DFT results

HSE06 run on Ga_i near the a-Al2O3/a-InGa3Zn2O8 interface, 5.2 Å inside a-Al2O3 from interface 2, O coordination number 4 (q = +3) and 1 (q = +1) (remark: one site in one model; one charge is only metastable; this method missed its lab check; includes rebonding) finished: mass-weighted displacement ΔQ between the charge states (+3/+1) = 15.7 amu^½ Å
r2SCAN on r2SCAN+rVV10 geometries run on bare Mo(110), C atom (bonded to 3 H and C) of intact adsorbed Si(nPr)(OMe)3, coverage 0.65 per nm² (remark: at best metastable, as a reacted form is lower) finished: Bader charge of C (ground state) = -0.03 e
LAK on r2SCAN geometries run on amorphous InGaZnO4, O atom (neighbours Ga at 1.77 Å (which has 4 O), Ga at 1.82 Å (4 O); 3.6 Å from the defect) at an O vacancy with one H 2.1 Å away (charge -1; as H on metal; the missing O was bonded to 1 Ga and 2 Zn; the metals nearest to the vacant site are Zn at 1.4 Å, Ga at 1.6 Å, Zn at 2.8 Å, Zn at 3.4 Å and Zn at 3.6 Å) (remark: such values missed their lab check; a learned potential made the glass; metals trap two of the electrons, and in HSE06 such forms are almost never as stable as charge +1; the sign means little, as η is near 1) finished: quadrupole coupling C_Q of ¹⁷O = -4.41 MHz, field-gradient asymmetry η = 0.88
RPBE//r2SCAN+rVV10 run on Ge(100)-(2×1) fully covered by OH–Ge–Ge–H dimers, all oriented the same way within the row, etch step (*Ge)2(*GeH)Ge(OH) + HF(g) → (*Ge)2(*GeH)GeF + H2O(g) (HF replacing OH), Ge site (starting bonds O 1.80, Ge 2.44, Ge 2.45, Ge 2.52 Å) whose 1.80 Å bond is broken, cell area 1.28 nm² (remark: r2SCAN+rVV10 missed its lab check on barriers) finished: activation barrier (from the adsorbed state) = 0.68 eV, transition-state energy (relative to the separated reactants) = 0.17 eV, reverse barrier (from the adsorbed products) = 0.64 eV, overall barrier (largest rise from any state to a later one, desorption included) = 0.68 eV